Computed values

Q: What does r2SCAN+rVV10 give for the band of the O-H stretch of weakly hydrogen-bonded OH bonded to Si and Zn (one mode per cell) at the reacting site before the step Zn-O-H* + Hf(NMe2)4 → Zn-O-Hf(NMe2)3* + HNMe2 (earlier: ZnMe2 binds at O-H and loses Me as CH4, then H2O replaces the grafted group's Me with OH, releasing CH4) on α-cristobalite SiO<sub>2</sub>(101) with a single-silanol density of 4.9 nm⁻² (slab model with a cell area of 1.6 nm²)?
A: The average bond length for the stretching mode is 0.970 Å, the Cartesian spring constant between the bonded atoms along the internuclear axis is 46.6 eV/Å² and the H-bond length d(H···O) is 2.44 Å.